First-principles data

CdZn2Cl6 (C2/c); r2SCAN+rVV10; electron DOS effective mass: 0.48 m0; conduction band effective density of states Nc at 300 K: 8.4e+18 per cm³; CB1–CB2 separation: 0.91 eV; effective hole mass: 4.1 m0; effective hole mass for density of states calculations: 5.9 m0; hole effective density of states (Nv) at 300 K: 3.6e+20 per cm³